DFT results

| formula | symmetry | method | result |
|---|---|---|---|
| Ni9PbGe2 | P-3m1 | PET-OMat-S (machine-learned potential) | shear modulus (Hill average) 70.61 GPa; Young's modulus (Hill average) 186.2 GPa; highest zone-centre vibration of the computed cell 283.1 cm⁻¹; energy of mixing from Ni3Ge and Ni3Pb in the Pm-3m structure 31.34 meV/atom; Poisson's ratio (Hill average) 0.319; longitudinal speed of sound in a polycrystal 5.149 km/s |
| Hf3Zr2V3N8 | R3m | PET-OMat-S (machine-learned potential) | shear modulus (Hill average) 129.1 GPa; Young's modulus (Hill average) 326.2 GPa; elastic constant C11 384.4 GPa; elastic constant C12 143.2 GPa; elastic constant C13 159.1 GPa; elastic constant C33 380.1 GPa |
| SrFeN2 | Cmce | PET-OMat-S (machine-learned potential) | shear modulus (Hill average) 31.93 GPa; Young's modulus (Hill average) 85.29 GPa; Poisson's ratio (Hill average) 0.336; longitudinal speed of sound in a polycrystal 5.084 km/s; transverse speed of sound in a polycrystal 2.528 km/s; elastic Debye temperature 348.4 K |
| ordered YNiAl0.5Ga1.5 | Cm | MACE-MPA-0 (machine-learned potential) | shear modulus (Hill average) 45.15 GPa; Young's modulus (Hill average) 114.4 GPa; highest zone-centre vibration of the computed cell 293.8 cm⁻¹; energy of mixing from YNiGa2 and YNiAl2 in the Cmcm structure 2.356 meV/atom; Poisson's ratio (Hill average) 0.267; longitudinal speed of sound in a polycrystal 4.747 km/s |
| ordered ZnSiP0.5Sb1.5 | C2 | PET-MAD-S 1.6+D3(BJ) (machine-learned potential) | shear modulus (Hill average) 36.57 GPa; Young's modulus (Hill average) 91.67 GPa; highest zone-centre vibration of the computed cell 433.4 cm⁻¹; Poisson's ratio (Hill average) 0.253; longitudinal speed of sound in a polycrystal 4.745 km/s; transverse speed of sound in a polycrystal 2.728 km/s |
| MgZnAl4O8 | Amm2 | SevenNet-0+D3(BJ) (machine-learned potential) | shear modulus (Hill average) 94.41 GPa; Young's modulus (Hill average) 245.6 GPa; highest zone-centre vibration of the computed cell 747.4 cm⁻¹; energy of mixing from MgAl2O4 and ZnAl2O4 in the Cmcm structure -2.396 meV/atom; Poisson's ratio (Hill average) 0.301; longitudinal speed of sound in a polycrystal 8.630 km/s |
| ordered Cd0.2Hg0.8Se0.4Te0.6 | I-4m2 | MACE-MPA-0 (machine-learned potential) | shear modulus (Hill average) 13.35 GPa; Young's modulus (Hill average) 35.75 GPa; elastic constant C11 60.51 GPa; elastic constant C12 19.27 GPa; elastic constant C13 31.89 GPa; elastic constant C33 46.03 GPa |
| Ca3Zn2Ga | P4/mmm | PET-OMat-S (machine-learned potential) | shear modulus (Hill average) 23.26 GPa; Young's modulus (Hill average) 56.61 GPa; elastic constant C11 53.57 GPa; elastic constant C12 24.92 GPa; elastic constant C13 21.95 GPa; elastic constant C33 55.26 GPa |